First-principles data

| Compound | Space group | System | Method | avg. 1NN radial relaxation around the defect (+ outward, − inward) [Å] | max. displacement of host atoms [Å] |
|---|---|---|---|---|---|
| WMoGeSi3 | Amm2 | neutral W-on-Mo antisite, 36-atom cell | DFT (PBEsol) | 0.003 | 0.007 |
| Ca2NBr | R-3m, no. 166 | neutral vacancy on the N sublattice, +2.25% biaxial strain in the (0001) plane of the ordered structure, 28-atom supercell | DFT (PBEsol) | 0.173 | 0.178 |
| ZrTiN2 | P4/mmm | neutral Zr-on-Ti antisite, 32-atom cell | DFT (LDA) | 0.054 | 0.055 |
| L12 Ni3Pd | Pm-3m, no. 221 | neutral Pd-on-Ni antisite, cell size N_atoms = 32 | DFT (PBE) | 0.043 | 0.057 |
| MoN | P6_3/mmc, no. 194 | neutral vacancy on the N sublattice, cell size N_atoms = 32 | DFT (PBE) | -0.002 | 0.062 |
| Pb2HfTiO6 | Pmm2, no. 25 | neutral Hf-on-Ti antisite, cell size N_atoms = 40 | DFT (PBEsol) | 0.095 | 0.136 |
| LiCl | R-3m, no. 166 | neutral vacancy on the Li sublattice, +1% biaxial strain in the (111) plane, 32-atom supercell | DFT (PBEsol) | 0.076 | 0.080 |
| ordered Cd0.5Zn0.5Te | P-4m2, no. 115 | neutral Zn-on-Te antisite, cell size N_atoms = 32 | DFT (PBEsol) | -0.183 | 0.795 |
| ordered Ge0.75Si0.25 | P-4m2, no. 115 | neutral vacancy on the Si sublattice, cell size N_atoms = 32 | DFT (PBE) | -0.206 | 0.223 |
| D022 TiAl3 | I4/mmm, no. 139 | neutral vacancy on the Ti sublattice, cell size N_atoms = 36 | DFT (r2SCAN) | -0.022 | 0.145 |
| In3Sb2As | P2_1, no. 4 | neutral vacancy on the Sb sublattice (site 2 of 2), cell size N_atoms = 24 | DFT (PBE) | -0.058 | 0.787 |
| PbCdSSe | R3m, no. 160 | neutral vacancy on the Se sublattice, cell size N_atoms = 28 | DFT (PBEsol) | -0.081 | 0.336 |
| TiBrCl | P4/nmm, no. 129 | neutral Ti-on-Br antisite, cell size N_atoms = 24 | DFT (LDA) | 0.058 | 0.493 |
| Nb2OC | Imm2 | neutral O vacancy, 36-atom cell | DFT (PBEsol) | 0.003 | 0.022 |
| AlB3P2Sb2 | Cmm2 | neutral Al vacancy, 32-atom cell | DFT (r2SCAN) | -0.243 | 0.379 |
| Ge6SeTe5 | Cm, no. 8 | neutral vacancy on the Ge sublattice (site 2 of 6), cell size N_atoms = 36 | DFT (r2SCAN) | 0.014 | 0.193 |
| WIrO6 | P4/mmm, no. 123 | neutral vacancy on the W sublattice, cell size N_atoms = 32 | DFT (PBE) | 0.085 | 0.166 |
| NbMoS4 | Pmma, no. 51 | neutral vacancy on the Nb sublattice, cell size N_atoms = 24 | PBE+D3(BJ) | 0.035 | 0.090 |
| rhombohedral CsGeBr3 | R3m, no. 160 | neutral vacancy on the Br sublattice, cell size N_atoms = 35 | DFT (PBEsol) | 0.015 | 0.245 |
| C15 MgZn2 | - | neutral vacancy on the Zn sublattice, cell size N_atoms = 24 | DFT (PBEsol) | -0.074 | 0.076 |
| ordered W0.2Mo0.8C | Amm2, no. 38 | neutral vacancy on the C sublattice (site 1 of 3), cell size N_atoms = 30 | DFT (PBEsol) | 0.017 | 0.039 |
| Co3NiSi8 | Cmmm, no. 65 | neutral vacancy on the Si sublattice (next to 2 Co and 2 Ni), cell size N_atoms = 24 | DFT (PBEsol) | 0.009 | 0.033 |
| Zr3Ag4Ge2 | P31m, no. 157 | neutral vacancy on the Ag sublattice (9-fold site), cell size N_atoms = 27 | DFT (PBE) | -0.215 | 0.451 |
| ordered Ge0.25Si0.75 | P1, no. 1 | neutral vacancy on the Si sublattice (site 7 of 9), cell size N_atoms = 24 | DFT (PBEsol) | -0.143 | 0.335 |